r2SCAN run on InGaZnO4 (amorphous, quench rate = 3 K/ps), In atom (neighbours O at 2.05, 2.15, 2.16, 2.21, 2.22 and 2.25 Å; nearest metal Ga at 3.01 Å), melt-quench model no. 4, without defects (remark: not checked against measurements; a learned potential made the glass) finished: initial-state indium 1s core-electron binding energy minus its mean value in the film without defects = -0.12 eV